{"compound": "Al2Sr3Ge2", "space_group": "Immm, #71", "system": "(100) biaxial strain, ε = -2.25%", "method": "PET-OMAD-S (machine-learned potential)", "energy relative to the unstrained cell [meV/atom]": 7.818, "mean in-plane stress, positive in tension [GPa]": -2.120}
{"compound": "Sn2As2Te5", "space_group": "P-3m1, #164", "system": "(0001) biaxial strain, ε = -0.5%", "method": "r2SCAN+rVV10", "energy relative to the unstrained cell [meV/atom]": 0.387, "mean in-plane stress, positive in tension [GPa]": -0.399}
{"compound": "CuPt7", "space_group": "Fm-3m, #225", "system": "(001) biaxial strain, ε = +3%", "method": "r²SCAN", "remark": "doubtful", "energy relative to the unstrained cell [meV/atom]": 19.76}
{"compound": "Ga3In2P4Sb", "space_group": "R3m, #160", "system": "-4.5% uniaxial deformation along [11-20]", "method": "PET-MAD-S 1.6 (machine-learned potential)", "energy relative to the unstrained cell [meV/atom]": 15.01, "uniaxial stress, positive in tension [GPa]": -4.461}